Crystal & Space group & System & Functional & Result \\
\hline
CaGa₂AlON₃ & #186 & - & DD-r²SCANH with spin-orbit coupling & calculated Eg 4.6 eV \\
Ga₂OF₄ & #14 & - & DFT-r2SCAN & shear modulus μ 55 GPa; E 140 GPa \\
Mg8Ni3Mn2O13 & P-1 & temperature: 300 & Boltzmann equation in PET-OMat, on a structure that the potential relaxed and DFT didn't & mode-averaged relative phonon linewidth ⟨Γ/ω⟩ (MLFF + BTE, 300 K) 1.40 %; 4ph share of the total scattering rate of heat-carrying phonons at 300 K (phonon BTE with an ML potential) 4.0 %; phonon mean free path at 50% cumulative lattice thermal conductivity at 300 K (BTE, machine-learning potential) 50.2 nm \\
SmPd₅Ag₄ & #115 & - & DFT-r2SCAN & electrical resistivity at 300 K 8 micro-ohm cm \\